Simulation summary

crystal	space group	functional	volume per atom [Å³ per atom]
Sn5Pb3S2Se2Te4	I4mm, No. 107	PET-OMat-S (machine-learned potential)	31